Crystal	Symmetry	Case	Functional	Average Bader charge of 2 Y atoms 3.8 Å from the defect center [e]	net Bader charge of one oxygen atom located 4.0 Å from the centre of the defect [e]	Average Bader charge of 2 Y atoms 4.1 Å from the defect center [e]	net Bader charge of one oxygen atom located 4.2 Å from the centre of the defect [e]	net Bader charge of one yttrium atom located 4.3 Å from the centre of the defect [e]	net Bader charge of one oxygen atom located 4.5 Å from the centre of the defect [e]
cubic Y2O3	Ia-3	interstitial H next to interstitial H, charge 0	DFT (r2SCAN)	2.21	-1.45	2.19	-1.45	2.20	-1.45